First-principles data

At the r²SCAN+rVV10 level, a surface Zn atom (bonded to 4 O; 1.3 Å below the adsorbate-free surface's top heavy atom; one of 3 alike) beside intact adsorbed Mo(CO)6 on hydroxylated wurtzite ZnO(0001), with 5.6 bridging OH per nm² (coverage 0.92 per nm²) (remark: the slab has an unscreened polarization field; a bond of the surface opens) shows a distance from Zn to its nearest bonded O neighbour of 1.96 Å and a longest Zn-O bond distance of 2.02 Å.